{"compound": "TaMoCuAl5", "space_group": "P4/mmm", "method": "PBEsol", "energy of formation [eV per atom]": -0.2}
{"compound": "cubic Pb₂WReO₆", "space_group": "Fm3̄m, no. 225", "method": "PBEsol", "energy of formation [eV per atom]": -1.4}
{"compound": "ordered ZnSe₀.₅Te₀.₅", "system": "isolated sheet", "method": "MACE-MPA-0 (machine-learned potential)", "energy of formation [eV per atom]": -0.3}
{"compound": "CoNiSi", "space_group": "F-43m", "method": "PBEsol", "energy of formation [eV per atom]": -0.1}
{"compound": "rhombohedral ordered In₀.₈Al₀.₂As", "space_group": "R3m, no. 160", "method": "PET-OMAD-S (machine-learned potential)", "energy of formation [eV per atom]": -0.2}
{"compound": "WMo3Se5Te3", "space_group": "P3m1", "method": "r²SCAN", "remark": "doubtful: it includes the strain energy of another functional's geometry", "energy of formation [eV per atom]": -0.5}
{"compound": "trigonal In₂SSe₂", "space_group": "P3̄m1, no. 164", "method": "r2SCAN+D3(BJ)", "energy of formation [eV per atom]": -0.7}
{"compound": "cubic WS₃", "space_group": "Pm3̄m, no. 221", "method": "SevenNet-0 (machine-learned potential)", "energy of formation [eV per atom]": 0.1}
{"compound": "monoclinic In₇P₅As₂", "space_group": "C2, no. 5", "system": "ordering with C2 symmetry, 48% of pairs unlike", "method": "SCAN", "remark": "doubtful: it includes the strain energy of another functional's geometry", "energy of formation [eV per atom]": -0.3}
{"compound": "tetragonal FeCoNi₂", "space_group": "I4̄m2, no. 119", "method": "r²SCAN", "remark": "doubtful: it includes the strain energy of another functional's geometry", "energy of formation [eV per atom]": -0.1}
{"compound": "HfZrO4", "space_group": "Pc", "method": "PBE", "energy of formation [eV per atom]": -3.5}
{"compound": "monoclinic ordered Hf₀.₃₇₅Ti₀.₆₂₅N", "space_group": "P2/m, no. 10", "method": "r2SCAN+rVV10", "remark": "doubtful: it includes the strain energy of another functional's geometry", "energy of formation [eV per atom]": -2.0}
{"compound": "orthorhombic La₂Fe₃Ge₅", "space_group": "Ibam, no. 72", "method": "PBE", "energy of formation [eV per atom]": -0.5}
{"compound": "tetragonal Hf₂TiO₆", "space_group": "I4/mmm, no. 139", "method": "PBE", "remark": "doubtful: it includes the strain energy of another functional's geometry", "energy of formation [eV per atom]": -3.1}
{"compound": "B4N3P", "space_group": "P-6m2", "method": "PBE+D3(BJ)", "energy of formation [eV per atom]": -0.2}
{"compound": "hexagonal EuPd₂Ag₃", "space_group": "P6₃22, no. 182", "method": "PBE+U", "energy of formation [eV per atom]": -0.2}